First-principles data

| crystal | space group | case | theory | remark | highest phonon wavenumber at q = 0 (without LO–TO splitting) [cm⁻¹] |
|---|---|---|---|---|---|
| AuMgSb | F$\bar{4}$3m | (001) in-plane biaxial strain of +2%, no out-of-plane cell relaxation | PET-OMAD-S (machine-learned potential) | without LO-TO splitting | 186 |